First-principles data

Q: What does HSE06 hybrid DFT give for MgSSeZn (space group #9) (remark: doubtful: it includes the strain energy of another functional's geometry)?
A: The Mg2SSe–Zn2SSe mixing energy (I-42d endmembers as reference) is 7.123 meV atom⁻¹.

Q: What does PET-OMat-S (machine-learned potential) give for NbPd4 (space group #87) (-0.5% (001) biaxial strain)?
A: The average volume per atom is 15.6 Å3/atom.